DFT results

* Y4In3Cu (space group Im-3m, #229): WC (remark: doubtful: it includes the strain energy of another functional's geometry) ΔE_mix vs. Pm-3m YCu and Pm-3m YIn 40.37 meV per atom